DFT results

r2SCAN+rVV10 gives tetragonal P42/nmc ZrO$_2$ co-doped with Y on 6.25% of cation sites and Cl on 3.12% of anion sites (zero external stress, random alloy modelled by one Zr$_{30}$Y$_2$O$_{62}$Cl$_2$ SQS) an ECN(Cl) of 3.9 and an average bond distance of Cl to its bonded neighbors of 2.633 Å.
r2SCAN+rVV10 gives non-polar orthorhombic (Pbcn) ZrO2 with N on 3.12% of the anion sites and Cl on 3.12% of the anion sites (relaxed lattice, Zr$_{32}$O$_{60}$N$_2$Cl$_2$ simulation cell) an ECN(Cl) of 3.4 and an average bond distance of Cl to its bonded neighbors of 2.640 Å.